Calculations on Pd₃AgCu₄In₄ in P3m1 with PET-OMat-S (machine-learned potential) yield an energy of formation of -0.16 eV/atom.
Calculations on In₅AlP₄Sb₂ in Cm with optPBE-vdW yield an energy of formation of -0.19 eV/atom.
With LDA, we obtain for ordered BaZn₀.₅Cd₀.₅ in Imm2 (remark: doubtful: it relaxed to a cell whose proportions differ from the given one's by over 8%) an energy of formation of -0.17 eV/atom.
Calculations on CrNiGe in P6₃/mmc with PET-OMat-S (machine-learned potential) (remark: not the ground state) yield an energy of formation of -0.12 eV/atom.